First-principles data

YLa5 [Cmmm, orthorhombic]; DFT-r2SCAN; normalized volume derivative of the magnetic moment, (V/M)(dM/dV) 1.89; bulk modulus 24.5 GPa
FeTaSe4 [Pmn21]; r2SCAN+rVV10; normalized volume derivative of the magnetic moment, (V/M)(dM/dV) 0.54; bulk modulus 32.8 GPa
Sc5La [Cm, monoclinic]; DFT-r2SCAN; normalized volume derivative of the magnetic moment, (V/M)(dM/dV) 1.65; bulk modulus 46.5 GPa
Y3SiN [Cmcm, orthorhombic]; DFT-r2SCAN; normalized volume derivative of the magnetic moment, (V/M)(dM/dV) -0.12; bulk modulus 94.8 GPa
Ru5WV4 [P4/mmm, tetragonal]; DFT-r2SCAN; normalized volume derivative of the magnetic moment, (V/M)(dM/dV) 4.17; bulk modulus 270 GPa
In2RhY6 [P-62m, hexagonal]; DFT-r2SCAN; normalized volume derivative of the magnetic moment, (V/M)(dM/dV) -0.10; bulk modulus 57.6 GPa
FeTi2Si2 [C2/m, monoclinic]; DFT-r2SCAN; normalized volume derivative of the magnetic moment, (V/M)(dM/dV) 7.12; bulk modulus 148 GPa
Al2Ir2CoFeTi2 [P-4m2, tetragonal]; DFT-r2SCAN; normalized volume derivative of the magnetic moment, (V/M)(dM/dV) 1.23; bulk modulus 219 GPa
PtCo2 [Immm, orthorhombic]; DFT-r2SCAN; normalized volume derivative of the magnetic moment, (V/M)(dM/dV) 0.46; bulk modulus 198 GPa
GaNiRh2 [P4/mmm, tetragonal]; DFT-r2SCAN; normalized volume derivative of the magnetic moment, (V/M)(dM/dV) 0.93; bulk modulus 220 GPa
NbBa2S4 [I4/mmm, tetragonal]; r2SCAN+rVV10; normalized volume derivative of the magnetic moment, (V/M)(dM/dV) 0.92; bulk modulus 67.8 GPa
Sn2Y3 [P4/mbm, tetragonal]; DFT-r2SCAN; normalized volume derivative of the magnetic moment, (V/M)(dM/dV) 0.02; bulk modulus 65.7 GPa
WCrRh6 [P4/mmm]; DFT-r2SCAN; normalized volume derivative of the magnetic moment, (V/M)(dM/dV) 1.71; bulk modulus 267 GPa
VFeCo4Ga2 [R-3m]; DFT-r2SCAN; normalized volume derivative of the magnetic moment, (V/M)(dM/dV) 0.80; bulk modulus 195 GPa
RuMn5V4 [P4/mmm, tetragonal]; DFT-r2SCAN; normalized volume derivative of the magnetic moment, (V/M)(dM/dV) 1.64; bulk modulus 109 GPa
Sc3YLa [C2/m, monoclinic]; DFT-r2SCAN; normalized volume derivative of the magnetic moment, (V/M)(dM/dV) 12.0; bulk modulus 42.8 GPa
NiPd9In2 [P4/mmm]; DFT-r2SCAN; normalized volume derivative of the magnetic moment, (V/M)(dM/dV) 1.07; bulk modulus 167 GPa
Mn4CrV5 [P4/mmm, tetragonal]; DFT-r2SCAN; normalized volume derivative of the magnetic moment, (V/M)(dM/dV) 2.46; bulk modulus 97.5 GPa
Co4DyB4 [P4_2/nmc, tetragonal]; DFT-r2SCAN (remark: 4f moments left out); normalized volume derivative of the magnetic moment, (V/M)(dM/dV) 2.50; bulk modulus 236 GPa
MnFeAs4 [P2/m]; DFT-r2SCAN; normalized volume derivative of the magnetic moment, (V/M)(dM/dV) 1.54; bulk modulus 95.5 GPa
Fe2TaB [Cmcm, orthorhombic]; DFT-r2SCAN; normalized volume derivative of the magnetic moment, (V/M)(dM/dV) 1.70; bulk modulus 239 GPa
Fe2LuO4 [C2/m, monoclinic]; r2SCAN+U; normalized volume derivative of the magnetic moment, (V/M)(dM/dV) 0.07; bulk modulus 167 GPa [experiment: bulk modulus 132 GPa (M1 monoclinic C2/m, powder, 298 K, B0' fixed at 4, synchrotron XRD)]
NbFeNiAl [F-43m]; DFT-r2SCAN; normalized volume derivative of the magnetic moment, (V/M)(dM/dV) 0.74; bulk modulus 190 GPa
Tm3Sb [P42/n]; r2SCAN+rVV10 (remark: 4f moments left out); normalized volume derivative of the magnetic moment, (V/M)(dM/dV) 0.41; bulk modulus 66.0 GPa